First-principles data

| crystal | system | theory | remark | change from the bulk in the spacing between cation layers 3 and 4 (counted from the polarization's positive face) [%] | change from the bulk in the spacing between cation layers 4 and 5 (counted from the polarization's positive face) [%] |
|---|---|---|---|---|---|
| a free-standing (001) film of 6 cation layers cut from polar orthorhombic (Pca21) Hf0.5Zr0.5O2 | polar axis c, Hf and Zr in alternate planes, 1×2 cell, with 1 × (O²⁻ added on the positive face and O²⁻ taken off on the negative face) per 53 Å² cell | r2SCAN+rVV10 | not checked against measurements; it may have no barrier to the lower form; only metastable | -1.0 | 0.3 |